First-principles data

MgMnPt4Au2N2 (space group I4/mmm) / PBEsol (remark: not the ground state) / DOS within ~0.2 eV of E<sub>F</sub> 0.382 states/eV per atom / spin polarization near the Fermi level -3.14 % / elastic stiffness coefficient c<sub>11</sub> 207.2 GPa / elastic stiffness coefficient c<sub>12</sub> 292.5 GPa / elastic stiffness coefficient c<sub>13</sub> 140.3 GPa / elastic stiffness coefficient c<sub>33</sub> 266.9 GPa
CaLaMg<sub>2</sub> (space group Fm-3m) / vdW-DF-cx / DOS within ~0.2 eV of E<sub>F</sub> 0.942 states/eV per atom / mean Fermi velocity ⟨v<sub>F</sub>⟩ 3.481 10⁵ m/s
TaV3Si2C2 (space group P3m1) / HISS / DOS within ~0.2 eV of E<sub>F</sub> 0.198 states/eV per atom
GaNi<sub>6</sub>Si (space group P4/mmm) / optB86b-vdW / DOS within ~0.2 eV of E<sub>F</sub> 0.919 states/eV per atom / spin polarization near the Fermi level -30.93 % / max. atomic spin moment m<sub>s</sub> 0.174 μ_B
HfRh2Zn (space group Fm-3m), on the lattice of HfAu2Zn / LDA / DOS within ~0.2 eV of E<sub>F</sub> 0.367 states/eV per atom / mean Fermi velocity ⟨v<sub>F</sub>⟩ 3.746 10⁵ m/s
NbO<sub>4</sub>Ti (space group I-4m2), uniaxially strained by +2% along [001] / AM05 / DOS within ~0.2 eV of E<sub>F</sub> 0.668 states/eV per atom / spin polarization near the Fermi level 60.57 % / max. atomic spin moment m<sub>s</sub> 0.427 μ_B / E<sub>strained</sub> − E<sub>unstrained</sub> 0.854 meV/atom / stress along the uniaxial loading direction (positive for tension) 1.327 GPa
AuSnTiZn (space group Pmmm) / HSE06 / DOS within ~0.2 eV of E<sub>F</sub> 0.341 states/eV per atom / mean Fermi velocity ⟨v<sub>F</sub>⟩ 5.969 10⁵ m/s / Voigt–Reuss–Hill shear modulus 50.52 GPa / E<sub>VRH</sub> 132.6 GPa / Poisson's ratio (Voigt–Reuss–Hill average) 0.313 / isotropic aggregate V<sub>P</sub> 4.265 km/s
CuW<sub>2</sub> (space group P-3m1) / LDA / DOS within ~0.2 eV of E<sub>F</sub> 0.637 states/eV per atom / mean Fermi velocity ⟨v<sub>F</sub>⟩ 4.384 10⁵ m/s
SiWZr (space group Ima2) / r2SCAN / DOS within ~0.2 eV of E<sub>F</sub> 0.511 states/eV per atom / polarization-averaged intraband plasma energy 2.643 eV / ρ × λ (directional average) 25.91 10⁻¹⁶ Ω m²
Au<sub>2</sub>SnTi (space group P4/mmm) / r2SCAN / DOS within ~0.2 eV of E<sub>F</sub> 0.658 states/eV per atom / mean Fermi velocity ⟨v<sub>F</sub>⟩ 4.104 10⁵ m/s / polarization-averaged intraband plasma energy 4.382 eV / Drude plasma frequency for light polarized in the basal plane 4.125 eV / Drude ħω_p (c-axis component) 4.854 eV / ρ × λ (directional average) 12.03 10⁻¹⁶ Ω m²
Cu<sub>2</sub>SrZn (space group R-3m) / HSE03+SOC / DOS within ~0.2 eV of E<sub>F</sub> 0.413 states/eV per atom / mean Fermi velocity ⟨v<sub>F</sub>⟩ 8.005 10⁵ m/s
CrAg5 (space group Cmmm) / PBEsol / DOS within ~0.2 eV of E<sub>F</sub> 0.358 states/eV per atom / spin polarization near the Fermi level -9.99 % / Voigt–Reuss–Hill shear modulus 37.82 GPa / E<sub>VRH</sub> 102.2 GPa / Poisson's ratio (Voigt–Reuss–Hill average) 0.352 / isotropic aggregate V<sub>P</sub> 4.081 km/s